monoclinic Co₂GeSi (space group P2₁) by CHGNet 0.3.0 (machine-learned potential) → atomic volume 12 A^3/atom